| Crystal | Case | Method | Remark | Result |
|---|---|---|---|---|
| low-cristobalite SiO2(101) with 4.9 NH2 per square nanometre | etch step (*O)2SiF2 + HCl(g) → (*O)SiClF2 + *OH (HCl breaking the Si-O back bond; once the site has reacted with 1 HF), 1.63 nm² supercell | HSE06-D3(BJ)//r²SCAN+rVV10 | r2SCAN+rVV10 missed its lab check on barriers; a proton is already shared or passed in the adsorbed state; the surface is metastable, as it has a lower form | activation barrier (from the adsorbed state) 1.67 eV; overall barrier (largest rise from any state to a later one) 1.67 eV |
| Ge(100)-(2×1), with one H on each dimer atom | etch step (*Ge)2(*GeH)GeF + F(g) → (*Ge)2GeF2 + *GeH• (F• breaking the Ge-Ge dimer bond), 1.28 nm² cell | rev-vdW-DF2//r²SCAN+rVV10 | r2SCAN+rVV10 missed its lab check on barriers; a barrierless path may exist; its electronic state is in doubt; semilocal DFT tends to lower or remove radicals' barriers | activation barrier (from the start of the path) 0.20 eV; transition-state energy (relative to the separated reactants) -3.37 eV; reverse barrier 0.17 eV |
| Si(111) covered by 1 ML F (one per top Si atom) | etch step ClF(g) → Cl (on the site's own Si) + F (on the site's own Si), with the surface's Si-Si (the named bond) and Si-F parted, and Si-F formed (the first reaction of ClF near the Si-Si back bond of (*Si)3SiF), surface unit cell of 1.15 nm² | HSE06-D3(BJ)//r²SCAN+rVV10 with a ωB97M-V cluster correction | r2SCAN+rVV10 missed its lab check on barriers; another bond may react more easily | activation barrier (from the adsorbed state) 0.98 eV; transition-state energy (relative to the separated reactants) 0.89 eV; reverse barrier 4.89 eV; overall barrier (largest rise from any state to a later one) 0.98 eV |